We ran CCSD(T)//ωB97X-D3(BJ) on the reaction AlCl2(NC4H8)(g) + e⁻ → AlCl(NC4H8)⁺(g) + Cl⁻(g) + e⁻ (ligand: pyrrolidino) (remark: not checked against measurements) and found that its E<sub>th</sub> (thermochemical, 0 K) is 8.55 eV.